Simulation summary

IrTh3Se2 [C2/m, monoclinic] / DFT-r2SCAN / energy of formation -1.59 eV per atom
TlMo3Se3 [P63/m], neutral Se vacancy / DFT-r2SCAN / change of the net moment by a vacancy 0.00 μB
Sc6IrSb2 [P-62m] / r²SCAN+rVV10 / theoretical band gap 0.00 eV
Bi6MoO12 [R-3] / DFT-r2SCAN / energy of formation -1.48 eV per atom
OsV6Si(211) surface [Pm-3, cubic] / DFT-r2SCAN / surface energy 3.05 J/m²
PtGaSn [F-43m], neutral Sn vacancy, Sn-rich / DFT-r2SCAN / defect formation energy 1.82 eV
Al2GaFe3(110) surface [Pmmm, orthorhombic] / DFT-r2SCAN (remark: on (110), next to Al and Fe) / barrier to splitting adsorbed N2 in r2SCAN 1.35 eV / barrier to splitting gaseous N2 in r2SCAN 1.19 eV / energy of N2's fragments side by side in r2SCAN -0.77 eV / transition-state energy for splitting N2 in r2SCAN 1.194 eV
HfW2O8 [P2/c], (100) surface / DFT-r2SCAN / surface energy 0.39 J/m²
tetragonal InTlSe2 [I4/mcm, tetragonal] / an optimally tuned hybrid (PBE-based) / tuned share of exact exchange at short range 26.4 % / spread of the Wannier function that it's tuned on 3.31 Å²
FeSb2O4 [P42/mbc, tetragonal], u: Fe 4 / r²SCAN+U with 4 eV on Fe / overpotential of oxygen evolution 0.92 V / free energy of the step from OH to O 1.21 eV / free energy of adsorbed OH 0.74 eV
Y3AlO [Pm-3m] / DFT-r2SCAN / density 4.89 g/cm³ / cohesive energy 5.24 eV/atom / states at Fermi level 0.573 per eV per atom
Ti3FeKO8 [Cm, monoclinic] / r²SCAN+U / largest atomic moment 3.96 μB / magnetisation 0.00 T / lead of parallel spins over the best other order -2 meV per magnetic atom
Ti2Zn2Al [P4/m] / DFT-r2SCAN / density 5.50 g/cm³ / energy above competing phases 57 meV/atom / cohesive energy 3.48 eV/atom / states at Fermi level 0.44 per eV per atom
ordered Ca3Fe2Hf0.25Zr1.75SiO12 [P-1, triclinic] / r²SCAN+U / largest atomic moment 3.78 μB / magnetisation 0.00 T / lead of parallel spins over the best other order -14 meV per magnetic atom
KGaSb4 [Pnma] / DFT-r2SCAN / density 4.92 g/cm³ / energy above competing phases -45 meV/atom / cohesive energy 2.63 eV/atom
AlS [P63/mmc, hexagonal], orbitals: Al S / r²SCAN+D3 / theoretical excess of a free layer's least direct gap over its band gap 0.68 eV / depth of a free layer's highest filled level below the vacuum's 6.39 eV / step in the vacuum level across a free layer 0.00 eV / theoretical excess of a free layer's band gap over the crystal's 0.69 eV / net moment of a free layer 0 μB per nm²